Compound  Space group  Case  expt.  Functional  Remark  Result
orthorhombic In2Ni4LaCa  Pmm2  -  -  BLYP  -  density of electronic states g(E) within roughly 0.4 eV on either side of the Fermi level 0.731 states/eV per atom
rhombohedral Sb2Te3  R-3m  Nb atom occupying a Sb lattice site (NbSb), substituted fraction x = 1/14  undoped Sb2Te3 (rhombohedral, R-3m): band gap 0.3 eV  r2SCAN0  doubtful  calculated largest energy gap near the Fermi level 1.232 eV; calculated E_gap (HOMO-LUMO) 1.232 eV
tetragonal AlPd2Pt  I4/mcm  -  -  PBEsol  -  C33 282.1 GPa; C44 86.55 GPa; Poisson's ratio (Hill) 0.361; longitudinal acoustic velocity (polycrystalline average) 4.825 km/s; transverse sound velocity v_t of the polycrystalline aggregate 2.253 km/s; Debye characteristic temperature from elastic data 310.9 K
tetragonal Ni4Nb2TaHfSi8  I4mm  -  -  HSE03  -  calculated bandgap energy 0.00 eV
In3Al4As5Sb2  Cm  Cd substituting for In (site 2 of 3), 1 in 9  -  vdW-DF3-opt1  -  calculated E_gap (HOMO-LUMO) 0.000 eV
MgYAu4Al2  R-3m  neutral Al vacancy, 32-atom cell  -  r2SCAN  -  density of electronic states g(E) within roughly 0.4 eV on either side of the Fermi level 0.355 states/eV per atom
(100)-oriented tetragonal AgSbS2 surface  P4mm  d_slab = 11.0 Å  -  PBEsol  -  EA 4.17 eV
monoclinic AlGa3NAs3  Pm  neutral Al-on-Ga antisite (AlGa) (site 3 of 3), pure-element reservoirs, 32-atom supercell  -  SevenNet-l3i5 (machine-learned potential)  -  energy of formation -0.79 eV
Pt2Ni3Al5  P4/mmm  -  -  PBEsol  -  volume per atom 12.8 Å³/atom
ZrMo3S8  Imm2  Cl substituting for S (site 2 of 4), 1 in 16  -  v2-sregTM  -  density of electronic states g(E) within roughly 0.4 eV on either side of the Fermi level 0.258 states/eV per atom
monoclinic Sb3Te2  C2/m  -  -  PBEsol  -  density of electronic states g(E) within roughly 0.4 eV on either side of the Fermi level 0.469 states/eV per atom
orthorhombic AgSbS  Pnma  N atom occupying a S lattice site (NS), substituted fraction x = 1/8  -  r2SCAN+rVV10  -  ΔE_sub 2.75 eV